Q: What does r²SCAN+DMFT at 600 K with a fixed double counting, paramagnetic give for MoMnC (P21/c) (double counting: fixed, bands: r2scan, kelvin: 600)?
A: The instantaneous local moment by DMFT is 2.64 μB.